| Formula | Symmetry | Case | Functional | Remark | Result | expt. |
|---|---|---|---|---|---|---|
| SiO2 | - | (0001) film, about 7 Å thick, with S for the outermost O | r²SCAN | - | VBM depth below vacuum 7.45 eV | - |
| In2PSb | R3m | (11-20) surface, 8.9 Å film | GGA-PBE | - | E_vac − E_CBM 4.00 eV | - |
| cubic barium tin oxide | - | Au_Ba, 12.5% Au doping | r²SCAN | - | cell spin magnetic moment 0.999 Bohr magnetons; largest local magnetic moment (spin contribution) 0.478 Bohr magnetons | - |
| ordered In0.5Al0.5N | R3m, rhombohedral | (11-20) slab, 5.0-Å-thick slab | HSE06@PBE | - | E_vac − E_CBM 4.22 eV | - |
| cotunnite (lead dichloride) | Pnma, orthorhombic | (010) slab, 6.7-Å-thick slab | LDA | - | calculated energy gap 2.58 eV | bulk PbCl2 (orthorhombic, Pnma): band gap = 4.88 eV (298 K) |
| Pb3Se2Te | P2_1/m, monoclinic | - | r²SCAN | - | calculated energy gap 0.72 eV | - |
| SnPbSe3 | P3m1, trigonal | nanosheet, number of layers: 3 | rev-vdW-DF2 | doubtful | workfunction 5.89 eV | - |
| AlIn6As7 | P1, triclinic | Ti_In (site 2 of 6), 1 out of 12 | LDA | doubtful: the moment doesn't fit the electron count, so bands are partly filled on this k-mesh | cell spin magnetic moment 0.889 Bohr magnetons; largest local magnetic moment (spin contribution) 0.888 Bohr magnetons | - |